PdGaF6 (P-1), (010) surface, 3.7 Å film by HSE06 (remark: doubtful: it includes the strain energy of another functional's geometry) => surface energy per unit area 0.49 J m-2
TaNbSn (I4mm), (110) surface, 12.4 Å film by PBEsol => surface energy per unit area 1.81 J m-2
SrPtGa3 (I4mm, #107), (100)-oriented surface, 10.9 Å slab by r²SCAN => mean distance to the closest neighbouring atom 2.671 Å, vertical distance between the film's topmost and bottommost nuclei 9.234 Å, smallest interatomic separation 2.491 Å
Hf3TiBi2P2 (P3m1), Ge substituting for Bi (next to 6 Hf), 1 in 8 by r²SCAN => substitution energy E_sub -0.24 eV
Cs2Hg3Ge2S8 (P-1), (110) surface, 8.0 Å film by TM => E_vac − E_CBM 3.49 eV
Fe3Co4PdB8 (P1, #1) by r²SCAN => total magnetic moment per atom 0.15 Bohr magnetons per atom
Nb13Pd3 (Amm2, #38), point defect Hf_Nb (site 5 of 7), substituted fraction x = 1/26 by r²SCAN => substitution energy E_sub -0.03 eV
ScIn2N3 (Immm, #71) by LDA => mean atomic volume 12.0 A^3/atom